First-principles data

Q: What does HSE06 give for a nearest-neighbor N_O–Sc_Hf pair in m-hafnia (defect charge +1, S = 1/2, O position (3 × Hf, d_avg = 2.08 Å), ~C1 point symmetry)?
A: The total spin population on the Hf atoms is 0.01 electrons, the total spin population on the N atoms is 0.79 electrons, the total spin population on the O atoms is 0.20 electrons and the total spin population on the Sc atoms is 0.00 electrons.